Simulation summary

MS-PBEl predicts that Al2STe2 (space group I41md, tetragonal) (remark: doubtful) has a direction-averaged hole mass mh (harmonic mean) of 0.387 m_0.
optPBE-vdW predicts that ordered CuAlSe1.5S0.5 (space group Pm, monoclinic) has a direction-averaged hole mass mh (harmonic mean) of 0.982 m_0 and a ΔH_mix relative to CuAlSe2 (P42/m) and CuAlS2 (P42/m) of 0.853 meV/atom.
GLLB-SC predicts that Mg2Cl3Br (space group Pmm2) (remark: doubtful) has a direction-averaged hole mass mh (harmonic mean) of 1.954 m_0.
r2SCAN predicts that ordered MgS0.25Se0.5Te0.25 (space group R3m, rhombohedral) has a direction-averaged hole mass mh (harmonic mean) of 0.517 m_0.
r2SCAN gives ordered Sc0.4In0.4Ga0.2N (space group R3m, rhombohedral) (remark: doubtful) a direction-averaged hole mass mh (harmonic mean) of 0.472 m_0.
LDA predicts that H2AlCl5 (space group P1, triclinic) (remark: doubtful) has a direction-averaged hole mass mh (harmonic mean) of 1.859 m_0.
optB88-vdW gives ordered Sn0.25Ge0.75S2 (space group C2/m, monoclinic) a direction-averaged hole mass mh (harmonic mean) of 0.725 m_0.
LDA gives TlInH2S2 (space group P-1) a direction-averaged hole mass mh (harmonic mean) of 1.450 m_0 and a maximum zone-centre vibrational frequency of the computational cell of 4302 cm-1.
r²SCAN+D3(BJ) predicts that ZrTeS4 (space group C2/m, monoclinic) has a direction-averaged hole mass mh (harmonic mean) of 0.264 m_0.
r2SCAN gives KYIn2Br6 (potassium yttrium indium bromide) (space group R3, rhombohedral) (remark: doubtful) a direction-averaged hole mass mh (harmonic mean) of 2.012 m_0.
r2SCAN gives ordered Sn0.5Si0.25Ge0.25O2 (space group I-4m2, tetragonal) a direction-averaged hole mass mh (harmonic mean) of 2.740 m_0.
SG4 gives LaYTa2O8 (space group C2) a direction-averaged hole mass mh (harmonic mean) of 2.135 m_0.
PBEsol gives Pb2Cl5F (space group I4mm, tetragonal) a direction-averaged hole mass mh (harmonic mean) of 1.287 m_0 and a maximum zone-centre vibrational frequency of the computational cell of 348.4 cm-1.
SCAN+rVV10 predicts that Ba2Nb2O7 (barium niobium oxide) (space group C2/m, monoclinic) has a direction-averaged hole mass mh (harmonic mean) of 2.562 m_0.
HISS predicts that K2SnSeTe (space group P21/m, monoclinic) has a direction-averaged hole mass mh (harmonic mean) of 0.421 m_0.
PBEsol gives BeCd2S2Se (space group Imm2, orthorhombic) a direction-averaged hole mass mh (harmonic mean) of 0.319 m_0, a Voigt–Reuss–Hill shear modulus of 23.80 GPa, a Young's modulus E in the Hill approximation of 63.78 GPa, a Hill-averaged Poisson ratio of 0.340 and a polycrystalline longitudinal sound velocity of 4.534 km s⁻¹.